Computed values

Task: estimate the Boltzmann equation in PET-MAD, on a structure that the potential relaxed and DFT didn't result for Zn₂P₂O₇ (C2/c, #15) (temperature: 300).
Answer: mean lattice thermal conductivity at 300 K by the Boltzmann equation in a learned potential 2.55 W/(m K), lattice thermal conductivity in its best direction at 300 K by the Boltzmann equation in a learned potential 3.06 W/(m K), lattice thermal conductivity in its worst direction at 300 K by the Boltzmann equation in a learned potential 2.08 W/(m K), ratio of the best direction's lattice thermal conductivity to the worst's at 300 K by the Boltzmann equation in a learned potential 1.47, mean lattice thermal conductivity with one isotope of each element at 300 K by the Boltzmann equation in a learned potential 2.56 W/(m K) and mean width of the phonons, as a share of their frequency, at 300 K by the Boltzmann equation in a learned potential 2.60 %

Task: estimate the at 0 K, r2SCAN+rVV10 result for the sodium cadmium aluminum telluride NaCd₂AlTe₄ (Pmn2₁, #31).
Answer: largest clamped Pockels coefficient r 5.04 pm/V, clamped n³r in the best direction 77.6 pm/V and largest clamped n³r over the permittivity along the field 8.58 pm/V